According to DFT-PBEsol, a freestanding sheet of MoSeTe has an ionization energy of 5.08 eV.
According to DFT-PBEsol, a freestanding sheet of ordered Sn₀.₅Ge₀.₅Se₁.₂₅S₀.₇₅ (in-plane εxx = εyy = +2.4%) (remark: doubtful) has an ionization energy of 6.23 eV.
According to DFT-PBE, a freestanding sheet of BiSbSeTe₂ (remark: doubtful) has an ionization energy of 5.10 eV.
At the PW91 level, a sheet of W3MoS7Te (-1.2% biaxial strain in its plane) (remark: doubtful) shows an ionization energy of 5.30 eV.
At the HSE03 level, a sheet of BiScSeTe2 (remark: doubtful) shows an ionization energy of 6.28 eV.
According to DFT-PBEsol, a freestanding sheet of FeScCl₆ (in-plane εxx = εyy = -1%) has an ionization energy of 7.26 eV.
At the DFT (LDA) level, a freestanding sheet of GeSSe (using the SnSSe cell parameters) shows an ionization energy of 6.46 eV.
At the DFT (r2SCAN) level, a freestanding sheet of GaSe (gallium monoselenide) (in-plane εxx = εyy = +2%) shows an ionization energy of 5.96 eV.
According to PW91, a freestanding sheet of PbO (plumbous oxide) (in-plane εxx = εyy = +1%) has an ionization energy of 4.87 eV.
According to WC, a sheet of InS (+4.5% uniaxial strain along a shortest lattice vector) has an ionization energy of 6.31 eV.
At the rev-vdW-DF2 level, a freestanding sheet of GeSb₂Se₄ (remark: doubtful) shows an ionization energy of 5.04 eV.
According to DFT (r2SCAN), a freestanding sheet of HgCl₂ (corrosive sublimate) (using the CdCl₂ cell parameters) has an ionization energy of 7.95 eV.
At the DFT-PBE level, a freestanding sheet of ordered W₀.₅Mo₀.₅Se₂ (+1.5% in-plane uniaxial strain perpendicular to the shortest lattice vector) shows an ionization energy of 5.23 eV.
According to DFT-PBE, a freestanding sheet of ZrSeTe (remark: doubtful) has an ionization energy of 5.67 eV.
According to DFT-PBEsol, a sheet of BN has an ionization energy of 5.90 eV.
According to HSE06@PBE, a freestanding sheet of GeSb₂S₄ (remark: doubtful: differences from other cells or methods may come from unequal k-meshes, smearings or other settings) has an ionization energy of 6.06 eV.